With DD-r2SCANH with spin-orbit coupling, we obtain for InAlN2 [Pna21] a lowest direct band-to-band transition energy minus band gap in DD-r2SCANH of 0.00 eV.